Simulation summary

| formula | symmetry | system | method | remark | result | experiment |
|---|---|---|---|---|---|---|
| orthorhombic NaNpCO₅ | No. 31 | neutral Oᵢ, 32-atom cell, chemical potentials of the pure elements | PBEsol | - | E_f -0.83 eV | - |
| (1 0 0) tetragonal Au₃SnSb₂ surface | No. 139 | d_slab = 8.0 Å | r²SCAN | - | calculated band gap 0.00 eV | - |
| (112̄0) trigonal In₂GaNSb₂ surface | No. 156 | d_slab = 4.1 Å | sX-LDA | - | calculated band gap 1.70 eV | - |
| orthorhombic V₁₃W₃ | No. 38 | Mo_W (next to 12 V and 2 W), sublattice concentration 1/6 | PET-OMat-S (machine-learned potential) | - | energy of substitution -0.09 eV | - |
| monoclinic SiP₂O₇ | No. 14 | Bi_Si, sublattice concentration 1/4 | GW (G0W0 from r2SCAN) | - | calculated largest eigenvalue gap in the neighborhood of the Fermi level 4.042 eV; calculated HOMO-LUMO gap 1.903 eV | - |
| Sr3Au2Sn | P4/mmm | (101) surface, 10.8 Å film | SOGGA | - | work function φ 3.09 eV | - |
| orthorhombic CuGeO3 | Pmma | Al substituting for Cu, 1 in 8 | PET-OMat-S+D3(BJ) (machine-learned potential) | not the ground state | energy of substitution -5.64 eV | - |
| hexagonal MgAg₆Bi | No. 187 | neutral Bi_Ag (site 2 of 2), 24 atoms/cell | TM | - | density of states N(E) averaged over approximately EF ± 0.4 eV 0.312 states/eV per atom | - |
| (101̄0) hexagonal La₆AlTe₂ surface | No. 189 | d_slab = 22.4 Å | HSE06 | - | work function φ 2.96 eV | - |
| rutile SnO2 | P42/mnm | Se substituting for O, 3.12% Se | HSE06 | - | calculated largest eigenvalue gap in the neighborhood of the Fermi level 1.747 eV; calculated HOMO-LUMO gap 1.747 eV | SnO2 (P42/mnm): band gap 3.5 eV (n-type electrode) |
| YZr5In6 | Immm | (001) surface, 6.7 Å film | PBEsol | - | work function φ 3.94 eV | - |
| (1 0 0) tetragonal Ti₂Ge surface | No. 129 | d_slab = 11.0 Å | r²SCAN | - | surface energy 2.16 J/m^2 | - |
| Sn3S5Se | P31m | - | HSE06+D3 | - | electron effective mass m* 0.43 m0 | - |
| rhombohedral K₃CuC₄N₄ | No. 161 | - | HSE06 | - | calculated largest eigenvalue gap in the neighborhood of the Fermi level 5.600 eV; calculated HOMO-LUMO gap 5.600 eV | - |
| Ta4NbV3W4Mo4 | Amm2 | - | r²SCAN | - | average volume per atom 15.9 Å³ per atom | - |
| LiTi3Co8Si4 | Pm-3m | - | r²SCAN | doubtful: it includes the strain energy of another functional's geometry | formation energy from the elements -0.61 eV/atom | - |